Simulation summary

PBE0-D3(BJ)/SMD//B3LYP-D4 with no outer waters run on aqueous conversion of [Ce(C3H2O4)3(H2O)2]³⁻ (distorted square antiprismatic, doublet, ligand bound by 6 carboxyl O) to [Ce(C3H2O4)3(H2O)]³⁻ (capped trigonal prismatic, doublet, ligand bound by 6 carboxyl O), balanced by liquid water; ligand, in any protonation state: malonate (remark: not checked against measurements) finished: Gibbs energy change under standard-state conditions at 25 °C = -5.2 kJ/mol
LC-ωPBE-D3(BJ)/SMD//B3LYP-D4 with no outer waters run on aqueous conversion of [Y(C3H3O4)(H2O)7]²⁺ (square antiprismatic, singlet, ligand bound by 1 carboxyl O, protonated at carboxyl O) to [Y(C3H3O4)(H2O)6]²⁺ (capped octahedral, singlet, ligand bound by 1 carboxyl O, protonated at carboxyl O), balanced by liquid water; ligand, in any protonation state: malonate (remark: not checked against measurements) finished: Gibbs energy change under standard-state conditions at 25 °C = 4.7 kJ/mol
LC-ωPBE-D3(BJ)/SMD//B3LYP-D4 with no outer waters run on the aqueous conversion of [Fe(H3SiO4)(OH)(H2O)4] (octahedral, quintet, ligand bound by 1 O, protonated at O ×3) to [Fe(H3SiO4)(OH)(H2O)3] (square pyramidal, quintet, ligand bound by 1 O, protonated at O ×3), balanced by liquid water; ligand, in any protonation state: silicate (remark: not checked against measurements) finished: Gibbs energy change under standard-state conditions at 25 °C = -12.3 kJ/mol
LC-ωPBE-D3(BJ)/SMD//B3LYP-D4 with no outer waters run on aqueous conversion of [RuO2(C2O4)(H2O)] (trigonal bipyramidal, triplet, ligand bound by 2 carboxyl O) to [RuO(C2O4)(OH)2] (square pyramidal, singlet, ligand bound by 2 carboxyl O), balanced by liquid water; ligand, in any protonation state: oxalate (remark: not checked against measurements) finished: Gibbs energy change under standard-state conditions at 25 °C = 2.1 kJ/mol